DFT results

Compound & Space group & Case & Method & Work function [eV] \\
\hline
IrNiSi$_2$(100) slab & Pmn2$_1$ & 7.0 Å thin film & GGA-PBE & 4.9 \\